First-principles data

r2SCAN meta-GGA run on FeAsSe [P2₁/c], evaluated at temperature T = 600 K finished: frequency below which heat is carried (50%) = 98 cm-1, frequency below which heat is carried (90%) = 196 cm-1
r2SCAN meta-GGA run on zinc phosphide (ZnP₃) [Pmmn], evaluated at temperature T = 600 K finished: frequency below which heat is carried (50%) = 64 cm-1, frequency below which heat is carried (90%) = 153 cm-1
r2SCAN meta-GGA run on calcium gallium nitride (Ca₅Ga₂N₄) [Cmce], evaluated at temperature T = 300 K finished: frequency below which heat is carried (50%) = 60 cm-1, frequency below which heat is carried (90%) = 175 cm-1
r²SCAN+U run on Ac2NiO4 [I4/mmm], at 300 K finished: frequency below which heat is carried (50%) = 44 cm-1, frequency below which heat is carried (90%) = 312 cm-1
r2SCAN meta-GGA run on neodymium tantalum oxide (NdTaO₄) [C2/c], evaluated at temperature T = 300 K finished: frequency below which heat is carried (50%) = 64 cm-1, frequency below which heat is carried (90%) = 289 cm-1
r²SCAN+U run on CrSn(PO₄)₂ [P2₁/m], evaluated at temperature T = 300 K finished: frequency below which heat is carried (50%) = 53 cm-1, frequency below which heat is carried (90%) = 137 cm-1
r2SCAN meta-GGA run on chopinite Mg₃(PO₄)₂, evaluated at temperature T = 600 K finished: frequency below which heat is carried (50%) = 86 cm-1, frequency below which heat is carried (90%) = 222 cm-1
r²SCAN+rVV10 run on MgSb₂Te₄ [R3̄m], evaluated at temperature T = 300 K finished: frequency below which heat is carried (50%) = 37 cm-1, frequency below which heat is carried (90%) = 83 cm-1
r2SCAN meta-GGA run on copper mercury oxide (Cu₂HgO₄) [I4₁/a], evaluated at temperature T = 600 K finished: frequency below which heat is carried (50%) = 51 cm-1, frequency below which heat is carried (90%) = 272 cm-1
r2SCAN meta-GGA run on GaCr4Se8 [F-43m], at 600 K finished: frequency below which heat is carried (50%) = 40 cm-1, frequency below which heat is carried (90%) = 87 cm-1
r2SCAN meta-GGA run on calcium bismuth oxide (CaBiO₃) [R3], evaluated at temperature T = 300 K finished: frequency below which heat is carried (50%) = 42 cm-1, frequency below which heat is carried (90%) = 134 cm-1
r2SCAN meta-GGA run on TiMnIrSn intermetallic [F4̄3m], evaluated at temperature T = 600 K finished: frequency below which heat is carried (50%) = 40 cm-1, frequency below which heat is carried (90%) = 127 cm-1
r2SCAN meta-GGA run on LiMoO₂(PO₄) [P2₁/c], evaluated at temperature T = 300 K finished: frequency below which heat is carried (50%) = 59 cm-1, frequency below which heat is carried (90%) = 233 cm-1
r²SCAN+rVV10 run on barium strontium antimonide (Ba₈SrSb₆) [R3̄], evaluated at temperature T = 600 K finished: frequency below which heat is carried (50%) = 23 cm-1, frequency below which heat is carried (90%) = 73 cm-1
r2SCAN meta-GGA run on cesium nickel sulfide (Cs₂Ni₃S₄) [Fmmm], evaluated at temperature T = 300 K finished: frequency below which heat is carried (50%) = 70 cm-1, frequency below which heat is carried (90%) = 175 cm-1
r2SCAN meta-GGA run on zirconium tin oxide (ZrSn₂O₆) [P3̄1m], evaluated at temperature T = 300 K finished: frequency below which heat is carried (50%) = 81 cm-1, frequency below which heat is carried (90%) = 216 cm-1